Computed values

bare Co(0001) surface, ordered monolayer of the carboxylic acid C7H5F9O2 (R-COOH → RCOO* + ½ H2, R = 1H,1H,2H,2H-perfluorohexyl) | r²SCAN+rVV10 on rev-vdW-DF2 geometries (remark: not checked against measurements; a small difference, which magnifies errors) | reaction energy per added molecule (on going from 2.72 to 3.17 per nm², negative if favourable): -2.3 eV | reaction energy per added molecule (on going from 3.17 to 3.81 per nm², negative if favourable): -1.6 eV
adsorbate-free rutile-type TiO2(110), ordered monolayer of the sulfonic acid C8H18O3S (R-SO3H → RSO3* + H*, R = octyl, H* on a surface anion) | rev-vdW-DF2 (remark: not checked against measurements; sensitive to the slab's thickness; a small difference, which magnifies errors; at one density or more, not every molecule is bonded to the surface; at one density or more, protons moved, so the layer isn't quite the equation's product) | reaction energy per added molecule (on going from 3.49 to 5.23 per nm², negative if favourable): -1.3 eV
clean wz-ZnO(10-10) surface, ordered monolayer of the phosphonic acid C11H23O3P (R-PO(OH)2 → RPO3H* + H*, R = undec-10-enyl, H* on a surface anion) | r²SCAN+rVV10 on rev-vdW-DF2 geometries (remark: not checked against measurements; a small difference, which magnifies errors; at one density or more, a proton has passed between the heads, so the equation gives their average form) | reaction energy per added molecule (on going from 2.98 to 3.98 per nm², negative if favourable): -3.0 eV
bare AlN(10-10) surface, ordered monolayer of the thiol C11H25NS (R-SH → RS* + H*, R = 11-aminoundecyl, H* on a surface anion) | optB88-vdW on rev-vdW-DF2 geometries (remark: not checked against measurements; a small difference, which magnifies errors) | reaction energy per added molecule (on going from 2.59 to 3.24 per nm², negative if favourable): -4.4 eV | reaction energy per added molecule (on going from 3.24 to 4.32 per nm², negative if favourable): -4.5 eV
bare Rh(111) surface, ordered monolayer of the thiol C11H22S (R-SH → RS* + ½ H2, R = undec-10-enyl) | optB88-vdW on rev-vdW-DF2 geometries (remark: not checked against measurements; a small difference, which magnifies errors) | reaction energy per added molecule (on going from 4.02 to 4.60 per nm², negative if favourable): -2.7 eV | reaction energy per added molecule (on going from 4.60 to 5.36 per nm², negative if favourable): -1.9 eV
bare rutile GeO2(110), ordered monolayer of the carboxylic acid C13H26O2 (R-COOH → RCOO* + H*, R = dodecyl, H* on a surface anion) | r²SCAN+rVV10 on rev-vdW-DF2 geometries (remark: not checked against measurements; sensitive to the slab's thickness; a small difference, which magnifies errors) | reaction energy per added molecule (on going from 2.80 to 3.74 per nm², negative if favourable): -3.0 eV
bare Ni(111) surface, ordered monolayer of C6H6O (R-OH → RO* + ½ H2, R = phenyl) | optB88-vdW on rev-vdW-DF2 geometries (remark: not checked against measurements; a small difference, which magnifies errors; at one density or more, a ring has leant over, and binds through its carbons) | reaction energy per added molecule (on going from 3.21 to 3.85 per nm², negative if favourable): -3.0 eV | reaction energy per added molecule (on going from 3.85 to 4.81 per nm², negative if favourable): -0.2 eV
bare Al(111) surface, ordered monolayer of the phosphonic acid C12H27O3P (R-PO(OH)2 → RPO3* + H2, R = dodecyl) | r²SCAN+rVV10 on rev-vdW-DF2 geometries (remark: not checked against measurements; a thicker slab binds a little more weakly; a small difference, which magnifies errors; at one density or more, the molecules pull a cation off the surface, and may etch it) | reaction energy per added molecule (on going from 4.15 to 4.84 per nm², negative if favourable): -9.3 eV